First-principles data

amorphous In-Ga-Zn oxide (In:Ga:Zn = 1:2:1), Ga atom (bonded to 4 O at 1.82 to 1.89 Å) (the lower in coupling of 2 such), defect-free, quenched sample 2 by r2SCAN with semicore states (remark: such values missed their lab check; a learned potential made the glass) -> ⁷¹Ga C_Q -14.1 MHz
atomic H adsorbed on Al-terminated θ-CuAl2(001) precovered with 8.2 CH3 per nm², 1.46 nm² cell by optB88-vdW//rev-vdW-DF2 (remark: the same calculation in rev-vdW-DF2 missed its lab check on clean surfaces) -> reaction energy of formation from gaseous H₂ -0.23 eV, shift in adsorption energy vs. the clean surface (positive if weaker) -0.09 eV
the reaction Ni(Cp)* → Ni* + (Cp)* on Ni(111) by rev-vdW-DF2 (remark: this method missed its lab check) -> reaction barrier measured from the adsorbed reactant 0.41 eV
a-InGaZnO₄ (cooling rate 3 K/ps), O atom (neighbours Ga at 1.77 Å (which has 4 O), Zn at 1.94 Å (4 O), In at 2.15 Å (5 O); 1.8 Å from the defect) at an O vacancy (charge +2; the missing O was bonded to 1 In, 1 Ga and 1 Zn; nearest metals Ga at 2.2 Å, In at 2.3 Å, Zn at 2.3 Å, Zn at 2.7 Å and Zn at 3.2 Å) by r²SCAN (remark: such values missed their lab check; a learned potential made the glass) -> C_Q(¹⁷O) 4.15 MHz, η (EFG) 0.76
oxygen interstitial (O_i) in a-In-Ga-Zn-O with In:Ga:Zn = 2:1:2, charge -1, with O bonded to Zn at 1.96 Å, In at 2.13 Å, In at 2.18 Å by r²SCAN (remark: a learned potential made the glass) -> Bader effective charge of that O -1.04 e
free-standing ZrO₂ slab (parent phase: polar orthorhombic Pca21, orientation: (001), cation layers: 6), polar axis c, with 1 × (O added as a peroxide) on each face per 27 Å² cell, faces named by its polarization as cut by r2SCAN on r2SCAN+rVV10 geometries (remark: not checked against measurements) -> energy of the parent bulk crystal relative to the bulk monoclinic (P21/c) phase 50.0 meV per cation
free-standing Hf₀.₅Zr₀.₅O₂ slab (parent phase: polar orthorhombic Pca21, orientation: (010), cation layers: 6), polar axis c, Hf and Zr in alternate planes, at +3% biaxial strain, bare by r2SCAN+rVV10 (remark: the same calculation in HSE06 missed its lab check; the k-mesh can miss a band edge) -> E_vac − E_VBM(bulk) averaged over both surfaces 7.93 eV
bimolecular surface reaction of MoO₂Cl₂ and BH₂ adsorbates to MoO₂Cl and BH₂Cl adsorbates on the (111) face of molybdenum by r2SCAN+rVV10//rev-vdW-DF2 (remark: the same calculation in rev-vdW-DF2 missed its lab check; the saddle has no imaginary mode on a rigid slab; the barrier may be too low, as DFT didn't follow the whole path; the saddle is mainly another motion than the bond's breaking) -> Ea relative to separately adsorbed reactants 1.76 eV
Pd5Cu5B2 in F-43m, r2SCAN structure by GGA-PBEsol -> ballistic conductance per unit area across the (001) plane 0.320 ×10¹⁵ S/m², ballistic conductance per unit area across the (110) plane 0.339 ×10¹⁵ S/m², ballistic conductance per unit area across the (111) plane 0.341 ×10¹⁵ S/m²
perovskite SrTiO3 with 2 Gd for Sr and 1 Sr vacancy in 8 formula units, lowest arrangement found, stress-free, space group Pmm2 by DD-PBE0 on r2SCAN+rVV10 geometries (remark: not checked against measurements; 4f levels left out) -> calculated bandgap energy 3.48 eV
CoNb₄Si in P4/mcc, no. 124, r2SCAN structure by GGA-PBEsol -> resistivity–mean free path product for transport along a, constant-λ approximation 18.1 ×10⁻¹⁶ Ω m², ρλ along the c axis at constant λ 12.3 ×10⁻¹⁶ Ω m², ρλ (constant λ, from direction-averaged σ) 15.7 ×10⁻¹⁶ Ω m²
Si₃Ge (space group P-4m2) in which B replaces 2.08% of the Ge atoms (2.5×10²⁰ cm⁻³), ordered alloy, periodic array of neutral dopants, at the undoped r2SCAN lattice, no spin-orbit coupling by r²SCAN (remark: not checked against measurements) -> number of mobile holes per impurity atom 1
SiMe3(NMe2) adsorbed on hydroxylated anatase TiO2(001), with 4.7 terminal OH per nm², coverage 0.78 per nm², reacted: SiC5H16N (with H from the surface, unbound) by r2SCAN+rVV10 (remark: not checked against measurements; the real surface's reconstruction is left out; other products may be lower) -> energy of reactive adsorption from the gas phase, negative for exothermic adsorption -1.36 eV
AlNi in Pm3̄m, no. 221, sulfur trapped by the aluminum vacancy, S next to 8 Ni and 6 Al by r2SCAN+rVV10 on rescaled r2SCAN geometries (remark: not checked against measurements; the lone vacancy reconstructs, with one Ni atom moved from its own site to a site of Al) -> binding energy Eb between the vacancy and the S interstitial (zero-point vibrations omitted, positive if binding is favourable) 3.91 eV, energy released when the vacancy captures an interstitial S atom (positive if exothermic, with r²SCAN zero-point correction) 3.97 eV
non-crystalline In-Ga oxide of metal composition In:Ga = 1:1, hydroxyl's O at interstitial H (charge -1; with two electrons trapped on metals) by r²SCAN (remark: such values missed their lab check; a learned potential made the glass; some sites may ionize in a larger cell; some sites aren't minima in HSE06; most sites include a lasting rearrangement of the glass; most sites are probably less stable than at charge +1) -> unsigned ¹⁷O QCC (C_Q), avg. of the 3 O(1 In, 1 Ga) sites 6.26 MHz, unsigned ¹⁷O QCC (C_Q), avg. of the 3 O(1 In, 2 Ga) sites 4.65 MHz
amorphous Si3N4 with 4.3 NH2 and 4.3 NH per nm², reaction [C4H10O3Si]H* + Hf(NMe2)4 → [C4H10O3Si]Hf(NMe2)3* + HNMe2 (Hf(NMe2)4 = tetrakis(dimethylamido)hafnium) at a full inhibitor layer of butyltrihydroxysilane (bound by Si(nBu)(OH)3 + NH2* → SiC4H11O3* + NH3; 3.4 per nm²), less one molecule per cell,, 1.16 nm² cell, gas at 10 Pa by transition-state theory on ωB97M-V//r2SCAN+rVV10 (remark: not checked against measurements; its edge-sharing tetrahedra may be unusually reactive; one patch of a glass that a learned potential made; the reference layer relaxed to a lower form; the separated products may be too high; the slab has a lower form; with estimated vibrations) -> base-10 logarithm of the product desorption rate constant in s⁻¹ at 250 °C 12.7
bare RuAl(110), surface Ru atom (bonded to 6 Al and 4 Ru, and to 2 C and Co of the adsorbate; 0.1 Å above the adsorbate-free surface's top heavy atom) beside reacted dicobalt hexacarbonyl tert-butylacetylene (split into C10H9Co2O4 (on Al and Ru), 2 × CO (on Ru) and H (on Ru)), coverage 1.00 per nm² by r2SCAN on r2SCAN+rVV10 geometries (remark: other products may be lower) -> atoms-in-molecules (AIM) charge on Ru in the ground state -1.11 e, QTAIM charge of Ru in the presence of the core hole, including the hole's charge -1.10 e
WO3 in P21/c, B on W's site, in the growth that favours it most, with chemical potentials relative to the elements of -4.7 eV for B and -5.96 eV for W by r2SCAN with HSE06 band edges (remark: not checked against measurements) -> E_form at the VBM (q = +3) 0.53 eV, E_form at the VBM (q = +2) 1.20 eV, E_form at the VBM (q = 0) 4.82 eV, E_form at the VBM (q = -1) 7.01 eV, E_form at the VBM (q = -2) 8.62 eV, E_form at the VBM (q = -3) 10.02 eV
Cu₂YLiP₂ in P3̄m1, no. 164, r2SCAN structure by r2SCAN+SOC + Boltzmann transport with a constant mean free path (remark: not checked against measurements) -> orbital contribution to the transverse MR ratio (3-axis avg., B·λ = 100 T·nm) 2.1 %, orbital contribution to the transverse MR ratio (3-axis avg., B·λ = 1000 T·nm) 110 %, orbital LMR at B × MFP = 100 T nm (mean of three axes) 0.83 %, orbital LMR at B × MFP = 1000 T nm (mean of three axes) 26 %
aqueous Si–C hydrolysis by H2O in SiC or SiCO modeled as a Si(OH)F₂-CH₂SiH₃ cluster, 3 further explicit waters, in pure water, associative path by ωB97M-V/SMD//B3LYP-D4 (remark: this method missed its lab check) -> electronic energy change on forming the reactant complex from the isolated reactants -34.0 kJ mol⁻¹, electronic energy change from the separated reactants to the first transition state (forming the Si-O bond) -21.3 kJ mol⁻¹, Eel(adduct intermediate) − Eel(separated reactants) -24.2 kJ mol⁻¹, electronic energy change from the separated reactants to the second transition state, in which the Si–C bond is cleaved and 2 H transfers take place 113.4 kJ mol⁻¹, electronic energy of the exit-channel complex relative to the separated-reactant asymptote -106.2 kJ mol⁻¹
interstitial H at the interfaces of Si₃N₄ on both polar surfaces of GaN, 2.5 Å into the amorphous Si3N4 from interface 2, the N face, (000-1), of GaN against Si3N4, bonded to 1 N at charge +1, bonded to 1 Si at charge -1 by HSE (remark: one site in one model; the H stays a proton, with its electrons on the stack's own atoms) -> net spin moment, q = 0 1 μ_B, closest-neighbor bond length of the H atom, to N, charge state 0 1.02 Å, q_IAO(H), charge state 0 0.34 e, Hirshfeld spin moment of the Si atom carrying the most spin, charge state 0 0.52 μ_B
gaseous Zn(SMe)2, name: bis(methanethiolato)zinc by r2SCAN-D4//ωB97X-D3(BJ) (remark: not checked against measurements) -> vertical ionization energy 8.36 eV, ionization energy (adiabatic) 8.20 eV, EA_adiab 0.67 eV, anion VDE 1.71 eV
monoclinic HfO2 in P21/c, As on Hf's site, net spin 1 μB at charge 0 and 0 μB at charge -1 by HSE (remark: one charge is never the lowest (negative U); such values missed their lab check) -> emission linewidth at 0 K for electron capture by the 0 charge state 0.60 eV
amorphous Al₂O₃ sandwiched between Mo(110) electrodes with 6.2 additional O atoms/nm², O atom (bonded to 2 Al at 1.69 to 1.72 Å with an angle of 141°; 2.5 Å from the defect's centre; 2.6 Å into the amorphous Al2O3 from the electrode's outer plane) at a Mo vacancy (0.3 Å outside the electrode's outer plane) in a stack by r2SCAN ΔSCF (remark: atoms' shifts narrowly missed their lab check; one small model of the interface; the stack has a lower, rebuilt form; the shift's zero is unsure by a few tenths of an eV) -> shift in the oxygen 1s core-electron binding energy from its mean between 3 and 5.5 Å from the metal in defect-free amorphous Al₂O₃ -1.74 eV
gaseous AlH2(NHMe), name: dihydrido(methylamido)aluminium by ωB97M-V//ωB97X-D3(BJ) (remark: not checked against measurements) -> ionization energy (adiabatic) 8.65 eV
TiN in Fm3̄m, no. 225, freestanding 1.48 nm thick membrane with (100) surface orientation, made, 7 atomic layers by PBEsol on rescaled r2SCAN geometries (remark: not checked against measurements) -> energy ΔE above the bulk crystalline phase (T = 0 K) 0.120 eV per atom, (E − E_bulk)/A at 0 K (A the nominal surface area) 1.52 J/m^2
H₃O⁺-mediated Si–O bond hydrolysis in SiF₃–OSi(OH)F₂ (SiO₂ cluster model) in aqueous solution, 3 further explicit waters, etchant at 1 mol/L, an alternative to the lowest path found, associative path by PBE0-D3(BJ)/SMD//B3LYP-D4 (remark: this method missed its lab check; probably too high, as the hydronium must stay beside the bond) -> activation free energy at 25 °C (largest rise from the reactants or any earlier minimum) 71.9 kJ mol⁻¹
gaseous Al(C8H19N2)Cl2 (C8H19N2 has SMILES CN(C)CC[N-]C(C)(C)C), from the crystal with space group P21, 2 formula units per primitive cell by rev-vdW-DF2 -> permanent electric dipole moment (μ) 5.81 D, mean Al–Cl bond distance 2.144 Å, mean Al–N bond distance 1.917 Å
amorphous In-Zn oxide (In:Zn = 5:1), O atom (bonded to 4 In at 2.10 to 2.26 Å), defect-free, quenched sample 1 by r2SCAN with semicore states (remark: such values missed their lab check; a learned potential made the glass) -> C_Q(¹⁷O) -2.60 MHz
gas-phase dissociative electron attachment e⁻ + Si(OH)2(OEt)2 → Si(OH)(OEt)2 + OH⁻ by B2GP-PLYP-D3(BJ)//ωB97X-D3(BJ) (remark: not checked against measurements) -> reaction threshold energy from thermochemistry at 0 K 4.10 eV
gas-phase abstraction Ir(acac)(cod) + H → Ir(cyclo[CH2CH2CHCHCH2CHCHCH])(acac) + H2, acac: acetylacetonate, cod: 1,5-cyclooctadiene by transition-state theory with Eckart tunneling on ωB97M-V//ωB97X-D3(BJ) (remark: not checked against measurements) -> log₁₀ of the rate coefficient in cm³ molecule⁻¹ s⁻¹ at 100 °C in the high-pressure limit -13.0, log₁₀ of the rate coefficient in cm³ molecule⁻¹ s⁻¹ at 200 °C in the high-pressure limit -12.5, log₁₀ of the rate coefficient in cm³ molecule⁻¹ s⁻¹ at 300 °C in the high-pressure limit -12.2, log₁₀ of the rate coefficient in cm³ molecule⁻¹ s⁻¹ at 400 °C in the high-pressure limit -11.9
splitting of an adsorbed C₂H₆ molecule into 2 CH₃ adspecies on Si/Ti-terminated Ti₅Si₃(0001) by harmonic transition-state theory on RPBE//rev-vdW-DF2 (remark: its magnetic state may differ from rev-vdW-DF2's; the program warned about an electronic state) -> log10 of the site-normalized backward rate constant in s⁻¹ at unit coverages, 300 °C -13.0, log10 of the probability of reaction per surface impingement from the gas at 300 °C -19.4